DFT results

* InGaZnO<sub>4</sub> quenched into the amorphous state at 270 K ps⁻¹, In atom (bonded to 5 O at 2.04 to 2.27 Å), pristine, quenched model 3: r2SCAN with semicore states (remark: such values missed their lab check, which had only other elements; a learned potential made the glass; the sign means little, as η is near 1) ¹¹⁵In NQCC (C_Q) 290 MHz